Simulation summary

BaTaSe3 [P63/mmc], neutral Ta vacancy, Ta-rich | r2SCAN+rVV10 | energy of formation: 1.25 eV
YSi2 [P6/mmm], neutral Y vacancy, Y-rich | DFT-r2SCAN | energy of formation: 3.25 eV
V2SiO5 [#70], neutral vanadium monovacancy, μ_V at the V-rich limit | r2SCAN+U | energy of formation: 4.98 eV
Ba2S3 [#109], neutral Ba monovacancy, under Ba-rich growth conditions, 4a site at x = 0, y = 0, z = 0.4 | r2SCAN+rVV10 | energy of formation: 6.42 eV
Ge4TeSe3 [#160], neutral Ge monovacancy, under Ge-rich growth conditions, 3a site at x = 0, y = 0, z = 0 | r2SCAN+rVV10 | energy of formation: -0.24 eV
δ-Pd2Al3 [P-3m1], neutral Al vacancy, site 1a at 0 0 0, Al-rich | DFT-r2SCAN | energy of formation: 2.23 eV
LaPd2Si2 [#139], neutral Si monovacancy, μ_Si at the Si-rich limit | DFT-r2SCAN | energy of formation: 2.16 eV
rhombohedral perovskite LaAlO3, neutral La monovacancy, μ_La at the La-rich limit | DFT-r2SCAN | energy of formation: 13.49 eV